First-principles data

Q: What does r2SCAN+rVV10 give for a free-standing (011) film of 8 cation layers cut from polar orthorhombic (Pca21) HfO2 (polar axis c, with 1 × (O replaced by NH) on each face per 37 Å² cell) (remark: not checked against measurements; includes the effect of the field from its faces' net charge; it may have no barrier to the lower form; only metastable)?
A: The excess stress per face along the cell's 5.22 Å edge (positive if tensile) is -2.18 N/m, the excess stress per face perpendicular to the cell's 5.22 Å edge (positive if tensile) is 2.66 N/m and the magnitude of the shear excess stress per face along the cell's 5.22 Å edge is 2.36 N/m.